r²SCAN gives Sc$_3$As$_2$S (Immm) a phonon free energy at 50 K of 37 meV per atom, a phonon free energy at 100 K of 35 meV per atom, a phonon free energy at 200 K of 20 meV per atom, a phonon free energy at 298 K of -4 meV per atom, a phonon free energy at 600 K of -122 meV per atom and a phonon free energy at 1000 K of -337 meV per atom.
r²SCAN predicts that BiY$_2$Sb (R$\bar{3}$m) has an unscreened plasma energy ħω_pl of 2.1 eV, an rms Fermi velocity of 0.69 ×10⁶ m/s, a logarithmic average phonon frequency ω$_{log}$ of 14 meV, a λ-weighted rms phonon frequency √⟨ω²⟩ of 16 meV, a λ⟨(ħω)²⟩ of 26 meV² and an energy below which phonons contribute 50% of the EPC constant λ of 18 meV.
r²SCAN + spin-orbit coupling predicts that p-type conduction in GaMgTm (P$\bar{6}$2m) (remark: The undoped crystal's own electrons and holes change the coefficient by 10 μV/K or more up to 10²⁰ per cm³ at 300 K, up to 10²¹ at 600 K and up to 10²¹ at 900 K, and the second set's often at heavier doping and lower temperature too. Those values, of which some even have their sign reversed, hang on the overlap, and on giving electrons and holes the same relaxation time. r2SCAN can close a real gap. In the DFT code and without spin-orbit coupling, HSE06 gives these bands no gap) has a thermoelectric power (TEP) at 600 K with doping of 1e+18 per cubic centimetre of -34 uV/K, a thermoelectric power (TEP) at 600 K with doping of 1e+19 per cubic centimetre of -34 uV/K, a thermoelectric power (TEP) at 600 K with doping of 1e+20 per cubic centimetre of -32 uV/K and a thermoelectric power (TEP) at 600 K with doping of 1e+21 per cubic centimetre of 29 uV/K.
r²SCAN+rVV10 gives Mn$_2$BaSb$_2$ (I4/mmm) a root-mean-square displacement of barium along the c axis at 298 K of 0.139 Å, an rms displacement of Ba perpendicular to c at 298 K of 0.115 Å, a root-mean-square displacement of manganese along the c axis at 298 K of 0.117 Å, an rms displacement of Mn perpendicular to c at 298 K of 0.107 Å, a root-mean-square displacement of antimony along the c axis at 298 K of 0.104 Å and an rms displacement of Sb perpendicular to c at 298 K of 0.104 Å.
r²SCAN+U predicts that Fe$_2$LiKCs$_4$F$_{12}$ (R$\bar{3}$m) (remark: without LO-TO splitting) has a highest Γ-point phonon frequency of 565 1/cm.
r²SCAN predicts that Bi$_2$Sr$_2$O$_5$ (P2$_1$/c) (300 K) has a lattice thermal conductivity κ$_L$ of an individual 100 nm crystallite along the a axis of 1.3 W/m·K, a lattice thermal conductivity along the b axis within a single 100 nm grain of 1.3 W/m·K and an intragrain lattice thermal conductivity along c for a grain size of 100 nm of 1.6 W/m·K.
HSE06 gives AgCoF6 (P-1) an electronic part of the relative permittivity (ε$_{el}$) of 3.40, a real part of the refractive index of 1.84, a refractive index anisotropy (Δn) of 0.355, a reflectance in the transparent region below the gap of 0.088 and an α$_e$ of 10.6 Å³ per formula unit.
r²SCAN predicts that silicon pyrophosphate (P6$_3$/m) has an axial strain ε$_a$ (%) at a volume strain of 1% of 0.45 and a Δc/c$_0$ in percent at a ΔV/V$_0$ of 1% of 0.10.
r²SCAN gives BiSr$_4$PO (I4mm) (remark: signs depend on the cell's orientation) a nonlinear optical coefficient d$_{33}$ of 9.35 pm/V and a nonlinear optical coefficient d$_{31}$ of -6.15 pm/V.
r²SCAN and r²SCAN+rVV10 gives alpha-SnSe (Pnma) a highest polar longitudinal optical phonon frequency of 190 1/cm.
HSE06 + spin-orbit coupling predicts that electrons in TeSe2 (P21) has a (PF/τ)_max (300 K, abs(S) ≥ 100 μV/K) of 11 ×10¹⁰ W/(m K² s).
r²SCAN predicts that ammonium dihydrogen phosphate (I$\bar{4}$2d) has a maximum electronic contribution to the Pockels coefficient of 0.54 pm/V.